Calculated properties

orthorhombic Ir1 O4 Pt1 (Cmmm); r²SCAN; Curie–Weiss temperature 4.6 K
tetragonal Ba2 F1 O3 Sc1 (I4mm), F on the O site, 2a position (0, 0, 0.48), optimal growth conditions for forming this defect; r2SCAN with HSE06 band edges; formation energy (E$_F$ = E$_g$/2) -0.85 eV
hexagonal In3 Ir2 Nb3 (P-62m); r²SCAN; Ir quadrupolar coupling constant C$_Q$ (absolute value) 61.1 MHz; maximum iridium nuclear quadrupole resonance (NQR) frequency 30.6 MHz
hexagonal Ga2 Mn1 Sc6 (P-62m); r²SCAN; mean spins by Hirshfeld partitioning (Mn) 3.46 μB
monoclinic Ba2 Ca2 Ga3 (C2/m); r²SCAN; Ca quadrupolar coupling constant C$_Q$ (absolute value) 2.91 MHz; maximum calcium nuclear quadrupole resonance (NQR) frequency 0.623 MHz
tetragonal Co2 Y1 Zr2 (I4/mmm); r2SCAN + spin-orbit coupling; m$_{orb}$(Y) for M ∥ c -0.004 μ_B; m$_{orb}$(Co) for M ∥ c 0.032 μ_B; μ$_{orb}$ of Y (spins ∥ a) -0.005 μ_B; μ$_{orb}$ of Co (spins ∥ a) 0.028 μ_B
Bi4GeTe6S (P-3m1), electrons; r2SCAN + spin-orbit coupling (remark: The undoped crystal's own electrons and holes change the coefficient by 10 μV/K or more up to 10¹⁹ per cm³ at 300 K, up to 10¹⁹ at 600 K and up to 10²⁰ at 900 K, and the second set's often at heavier doping and lower temperature too. Those values hang on the gap, and on giving electrons and holes the same relaxation time. r2SCAN can close a real gap. HSE06 gives these bands a gap of 0.06 eV); largest ratio of power factor to scattering time at 300 K 2.1 ×10¹⁰ W/(m K² s); largest ratio of power factor to scattering time at 600 K 8.2 ×10¹⁰ W/(m K² s); largest ratio of power factor to scattering time at 900 K 16 ×10¹⁰ W/(m K² s)
monoclinic Br4 Ca1 Mn1 (C2/m); r2SCAN + spin-orbit coupling; MAE per unit volume 0.028 MJ/m³
monoclinic NiP$_2$ (C2/c), at the r2SCAN geometry; G0W0@r2SCAN; computed direct band gap 0.63 eV [experiment: band gap = 0.5 eV (monoclinic, polycrystal, thermal gap, extrapolated to 0 K, resistivity versus temperature)]
rhombohedral Bi2 Ge2 Te5 (R3m), hole-type charge carriers; HSE06 + spin-orbit coupling; Seebeck coefficient S at T = 600 K and doping concentration 1e+18 cm⁻³ 7 μV K⁻¹
SrAlF6 (Fm-3m); r²SCAN; spin-wave stiffness 263 meV Å²; exchange stiffness 0.71 pJ/m
BaSi(PO4)2 (C2/m), Nb on Si's site; r2SCAN with HSE06 band edges; zero-phonon line (ZPL) for electron capture at q = +1 3.74 eV
trigonal Hg5 S4 Se1 (P3m1), hole-type charge carriers; r2SCAN + spin-orbit coupling (remark: The undoped crystal's own electrons and holes change the coefficient by 10 μV/K or more up to 10¹⁹ per cm³ at 300 K, up to 10²⁰ at 600 K and up to 10²⁰ at 900 K, and the second set's often at heavier doping and lower temperature too. Those values, of which some even have their sign reversed, hang on the gap, and on giving electrons and holes the same relaxation time. r2SCAN can close a real gap); largest ratio of power factor to scattering time at 300 K with a thermopower of at least 100 μV/K in magnitude 2.2 ×10¹⁰ W/(m K² s); largest ratio of power factor to scattering time at 600 K with a thermopower of at least 100 μV/K in magnitude 8.0 ×10¹⁰ W/(m K² s)
trigonal Ni1 Pt1 Sr6 (P-31c); r²SCAN; Ni quadrupolar coupling constant C$_Q$ (absolute value) 1.85 MHz; maximum nickel nuclear quadrupole resonance (NQR) frequency 0.924 MHz; electric field gradient (EFG) V$_{zz}$ at platinum nuclei 1.69 ×10²¹ V/m²; quadrupole asymmetry parameter for platinum 0.00
triclinic Ba4 Se3 Si2 Te5 (P1); HSE06 + spin-orbit coupling; undoped electrical conductivity over relaxation time at 900 K 2.1e-05 ×10¹⁸ per Ω m s
Hf2AuZn6 (P-3m1); r²SCAN; Au quadrupolar coupling constant C$_Q$ (absolute value) 96.3 MHz; maximum gold nuclear quadrupole resonance (NQR) frequency 48.2 MHz
zinc-blende GeSi, Y at the Ge position; DD-RSH-CAM; (+/0) defect level above the top of the valence band 0.18 eV; (+/0) defect level below the bottom of the conduction band 0.83 eV; (0/-) defect level above the top of the valence band 0.24 eV; (0/-) defect level below the bottom of the conduction band 0.77 eV
tetragonal Al2 Co1 Fe1 Pt2 Ti2 (P-4m2); r2SCAN + spin-orbit coupling; m$_{orb}$(Fe) for M ∥ c 0.012 μ_B; m$_{orb}$(Co) for M ∥ c 0.031 μ_B; μ$_{orb}$ of Fe (spins ∥ a) 0.015 μ_B; μ$_{orb}$ of Co (spins ∥ a) 0.035 μ_B
monoclinic Al6 F21 Na1 Rb2 (C2), Nd at the Na position; r2SCAN with HSE06 band edges (remark: further charges may be stable; By its imaginary polar vibration the perfect crystal would distort at 0 K, and these numbers are for the undistorted form; 4f levels left out); (+/0) defect level above the top of the valence band 9.19 eV; (+/0) defect level below the bottom of the conduction band 0.37 eV
Ba2Te2S5 (P-1); r2SCAN+rVV10 shifted to the HSE06 gap; RI at 589 nm 2.35
quadruple perovskite CaCu$_3$Mn$_4$O$_{12}$ (Im-3), at a temperature of 600 K; r2SCAN+U; lattice thermal conductivity κ$_L$ 7.9 W/(m K); lattice thermal conductivity at a grain size of 100 nm 5.7 W/(m K); lattice thermal diffusivity 1.9 mm²/s
AlSnSbO6 (P-31c), W on Sb's site, in the growth that favours it most; r2SCAN with HSE06 band edges (remark: further charges may be stable); energy of formation for net charge +1 with the electron chemical potential at the VBM -2.63 eV; energy of formation for net charge 0 with the electron chemical potential at the VBM 0.52 eV
tetragonal As1 Ba1 F1 Fe1 (P4/nmm); r2SCAN shifted to the HSE06 gap; static refractive index n(0) 2.77; electronic dielectric constant 7.74; RI at 589 nm 3.24; optical birefringence (λ → ∞) 0.666; birefringence (λ = 589 nm) 0.971; direct absorption edge (α = 1 μm⁻¹) 1.73 eV
monoclinic C$_8$H$_{12}$Cl$_3$N$_5$Os (C2/c); r2SCAN+rVV10; electric field gradient (EFG) V$_{zz}$ at osmium nuclei 38.4 ×10²¹ V/m²; quadrupole asymmetry parameter for osmium 0.77; Os quadrupolar coupling constant C$_Q$ (absolute value) 799 MHz; maximum osmium nuclear quadrupole resonance (NQR) frequency 437 MHz
Ca2Hf7O16 (R-3), Nb on Hf's site, site 3a at 0 0 0, in the growth that favours it most; r2SCAN with HSE06 band edges (remark: further charges may be stable); formation energy (E$_F$ = E$_g$/2) -0.53 eV
Ba2PtAg (P21/m); r²SCAN; electric field gradient (EFG) V$_{zz}$ at platinum nuclei 12.0 ×10²¹ V/m²; quadrupole asymmetry parameter for platinum 0.10
tetragonal Co1 Ir1 Pt1 Rh1 (P4mm); r²SCAN; electric field gradient (EFG) V$_{zz}$ at cobalt nuclei -2.30 ×10²¹ V/m²; Co quadrupolar coupling constant C$_Q$ (absolute value) 23.4 MHz; maximum cobalt nuclear quadrupole resonance (NQR) frequency 5.02 MHz; electric field gradient (EFG) V$_{zz}$ at iridium nuclei 3.16 ×10²¹ V/m²; quadrupole asymmetry parameter for iridium 0.00
rhombohedral Co3 Cr1 Hf2 (R-3m); r2SCAN + spin-orbit coupling; m$_{orb}$(Hf) for M ∥ c -0.038 μ_B; μ$_{orb}$ of Hf (spins ∥ a) -0.026 μ_B
ThCr2Si2-type RbCo2Se2 (I4/mmm); r2SCAN shifted to the HSE06 gap; computed energy difference ΔE (absorption onset minus band gap) 0.12 eV; direct absorption edge (α = 10 μm⁻¹) 1.85 eV; absorption coefficient at 589 nm from direct transitions 28 per μm; ideal solar conversion efficiency of a 0.5 micron thick PV cell without phonon-assisted absorption 28.4 %
monoclinic Cu3 F8 Na1 (C2/m); HSE06; computed direct band gap 2.01 eV
monoclinic Ca2 Ga2 Ir1 (C2/c); r²SCAN; Ir quadrupolar coupling constant C$_Q$ (absolute value) 216 MHz; maximum iridium nuclear quadrupole resonance (NQR) frequency 118 MHz
tetragonal Al1 Cu1 Hg2 Se4 (I-4), Cu on the Al site; HSE06 (remark: further charges may be stable); (-/2-) defect level above the top of the valence band 0.72 eV; (-/2-) defect level below the bottom of the conduction band 0.16 eV